Computed values

rhombohedral LaCuO₃ / r2SCAN (remark: without LO-TO splitting) / maximum zone-center phonon frequency (no LO-TO splitting): 592 cm⁻¹